With scalar-relativistic Hartree-Fock, we obtain for the boron–silicon neutral-atom pair in isolation (lowest state found, head-on (180° c.m. scattering), c.m. energies) (remark: not checked against measurements) a distance of closest approach at 1 eV of 1.459 angstrom, a distance of closest approach at 3 eV of 1.384 angstrom, a distance of closest approach at 10 eV of 1.214 angstrom, a distance of closest approach at 30 eV of 0.952 angstrom, a distance of closest approach at 100 eV of 0.652 angstrom and a distance of closest approach at 300 eV of 0.4484 angstrom.
Calculations on a single W adatom on Si-substituted Cu(100) (Si in 1/4 of the top layer) with r2SCAN+rVV10 (remark: the adatom is metastable, as it's lower once it enters or rearranges the surface; functionals disagree on its spin; the added element's arrangement is assumed) yield an energy change on swapping places with a surface atom of -1.849 eV.
Calculations on the gas-phase DEA reaction FSO$_3$H + e⁻ → HOSFO + O⁻ (parent molecule: fluorosulfonic acid) with B2GP-PLYP-D3(BJ)//ωB97X-D3(BJ) (remark: not checked against measurements) yield a 0 K thermochemical limit for the reaction of 2.84 eV.
Calculations on gaseous MoBr(CO) (name: bromo(carbonyl)molybdenum) with B2GP-PLYP-D3(BJ)//ωB97X-D3(BJ) (remark: not checked against measurements) yield a vertical ionization potential of 8.32 eV, an adiabatic ionisation energy of 7.90 eV, an adiabatic electron affinity of 1.40 eV and a vertical detachment energy of the anion of 1.70 eV.
Calculations on Heusler InAg$_2$Li [#225] (no grain boundaries, completely diffuse surface scattering, orientation average) with RPBE + a Boltzmann size-effect model (remark: not checked against measurements; its bulk resistivity comes from a calculation that missed its lab check) yield an electrical resistivity at T = 295 K for a square cross-section interconnect line with 5 nm width of 28.4 micro-ohm cm, an electrical resistivity at T = 295 K for a square cross-section interconnect line with 10 nm width of 18.6 micro-ohm cm, an electrical resistivity at T = 295 K for a square cross-section interconnect line with 20 nm width of 13.6 micro-ohm cm and an electrical resistivity at T = 295 K for a square cross-section interconnect line with 50 nm width of 10.7 micro-ohm cm.
Calculations on zinc-blende-type GaN alloyed with Zn and Zr at cation fractions of 12.5% and 12.5%, respectively (σ = 0, single SQS configuration, Ga$_{36}$Zn$_6$Zr$_6$N$_{48}$) with r2SCAN+rVV10 yield an effective coordination of Ga atoms of 4.0, a mean bond length at Ga sites of 1.951 angstrom, an effective coordination of Zr atoms of 4.0, a mean bond length at Zr sites of 2.058 angstrom, an effective coordination of Zn atoms of 4.0 and a mean bond length at Zn sites of 2.030 angstrom.
Calculations on the gas-phase dissociation ReI2⁻ → ReI + I⁻ with ωB97M-V//ωB97X-D3(BJ) (remark: not checked against measurements; a ground state's spin is unsure) yield an energy of dissociation at 0 K of 3.01 eV.
With rev-vdW-DF2, we obtain for the (102) surface of Rh2Si [Pnma] (outer planes as cut: Rh/Rh/Rh/Rh at depths of 0.0/0.2/0.3/0.5 Å, axes: 5.5 × 3.9 × 7.4 Å) (remark: not checked against measurements) a work function φ of 5.02 eV.
With a mean-field microkinetic model on rev-vdW-DF2 (worse than guessing on published processes), we obtain for the thermal ALD recipe for Rh on Rh(111) (Rh(Me-amd)(CO)$_2$ pulse, purge, B$_2$H$_6$ pulse, purge) (doses: 10 Pa for 2 s then 100 Pa for 10 s, with 5 s purges, Me-amd: N,N'-dimethylacetamidinate) (remark: this model missed its lab check; the model has no sink for the precursor's carbon, so any that stays limits growth; saturation is unsure, as dense layers rebuild the surface; no growth of Rh, with solid BN favoured; that may be false, as this functional puts deposition too far uphill) a net areal density of Rh atoms added per cycle at 100 °C of 0.00 atoms/nm².
Calculations on Al on Hf's site next to Sn on Hf's site in monoclinic HfO2 [P21/c] (charge -1, atom: Al with 6 O at 1.85 to 2.10 Å, part of the defect) with HSE06 ΔSCF on r2SCAN geometries (remark: such values missed their lab check, which had only other elements) yield an Al 2p BE shift referenced to the aluminum-on-hafnium defect with charge -1 of -0.05 eV.
With r2SCAN-D4//ωB97X-D3(BJ), we obtain for gaseous SiF2(OiPr) (name: difluoro(isopropoxo)silicon) (remark: not checked against measurements) a vertical ionization potential of 9.14 eV, an adiabatic ionisation energy of 7.66 eV, a VEA of 0.96 eV, an adiabatic electron affinity of 1.82 eV and a vertical detachment energy of the anion of 2.71 eV.
Calculations on Zn on Si's site in Si2N2O [Cmc21] (in its lowest form at each charge) with HSE06 (remark: the supercell may bias an open shell's anisotropy; not checked against measurements) yield a (0/-1) charge transition level above the VBM at -1.5% hydrostatic volume change of 1.240 eV, a (0/-1) charge transition level above the VBM at +1.5% hydrostatic volume change of 1.175 eV, a (0/-1) charge transition level above the VBM at -2% biaxial strain in the (001) plane of 1.314 eV, a (0/-1) charge transition level above the VBM at +2% biaxial strain in the (001) plane of 1.147 eV, a (0/-1) charge transition level above the VBM at -1% strain under uniaxial stress along [100] of 1.228 eV and a (0/-1) charge transition level above the VBM at +1% strain under uniaxial stress along [100] of 1.180 eV.
Calculations on a trivalent carbon defect bonded to three silicon atoms near the interface of SiO$_2$ on the polar faces of 4H-SiC (0.8 Å into the 4H-SiC from interface 2, the C face, (000-1), of 4H-SiC against SiO2, total charge 0, reaction: C• + H2 → C-H + H) with r2SCAN+rVV10 (remark: one path at one site in one model; the same calculation in HSE06 missed its lab check) yield an energy of the initial state with respect to the neutral dangling bond plus free H$_2$ of 0.49 eV, an apparent activation energy relative to the separated neutral dangling bond and gas-phase H$_2$ of 0.54 eV and an asymptotic reaction energy (separated reactants to separated products) of 0.21 eV.
With r2SCAN+rVV10, we obtain for clean amorphous InGaZnO$_4$ with adsorbed H$_2$ (associative (non-dissociative) adsorption at 0.86 nm⁻²) (remark: one small patch, and a learned potential made the glass) a d$_{min}$(H_ads-Zn_surf) of 2.16 angstrom and a maximum change in H–H bond length upon adsorption of 0.016 angstrom.
With ωB97X-D3(BJ), we obtain for the gas-phase reaction Si(CH3)3(N(CH3)2) + Si(OH)3(Si(OH)3) → Si(CH3)3(Si(OH)3) + Si(OH)3(N(CH3)2) (second reactant: a molecular model of an oxygen vacancy, which is an Si-Si bond; surface modeled: silica) a length of the reacting Si–N bond in the first reactant of 1.74 angstrom, a Mayer bond order of the reacting Si-N bond in the first reactant of 1.07, a q$_{Hirshfeld}$(Si) in the first reactant of 0.41 e, a length of the reacting Si–Si bond in the second reactant of 2.32 angstrom, a Si–Si Mayer BO (reacting bond of reactant 2) of 0.88 and a q$_{Hirshfeld}$(Si) at the reaction site in reactant 2 of 0.42 e.
Calculations on the etch reaction FeCl2(s) + CO(g) → FeCl2(CO)(g) of FeCl$_2$ in its bulk form [C2/m] with rev-vdW-DF2//r2SCAN+rVV10 (remark: only r2SCAN+rVV10 has a lab check's verdict) yield an overall ΔE per removed atom of 0.92 eV.